Calculated properties

compound & space group & case & theory & result \\
\hline
MgCdSe2 & P-4m2 & - & strained cells' stresses (r²SCAN+rVV10) & longitudinal modulus CL as entered in AMSET 73 GPa \\
Ba3Ta4O12 & Im-3m & (411) slab & r²SCAN & surface energy σ 1.2 J m⁻² \\
Ac3InS6 & Cmc21 & temperature: 300, mass of: Ac, mass: 88.9 & Boltzmann equation in r²SCAN+rVV10, with Ac's mass set to 88.9 & directionally averaged κL at 300 K from the r2SCAN phonon BTE with one element's mass altered 3.40 W/(m·K); maximum directional κL at 300 K from the r2SCAN phonon Boltzmann transport equation with one element's mass modified 3.97 W/(m·K); lowest directional κL at 300 K (r2SCAN, phonon BTE, mass of one element altered) 2.98 W/(m·K); κL,max/κL,min at 300 K (r²SCAN, BTE, mass of one element modified) 1.34; orientationally averaged lattice thermal conductivity κl at 300 K with monoisotopic elements and mass substitution on one species (Peierls–Boltzmann equation, r2SCAN) 3.40 W/(m·K); r²SCAN BTE mode-averaged phonon linewidth normalized by frequency at 300 K with mass substitution on one element 1.30 % \\
Sc6Co2In & Immm & - & r²SCAN & mean screening shift of the Sc 2p3/2 core level 0.04 eV \\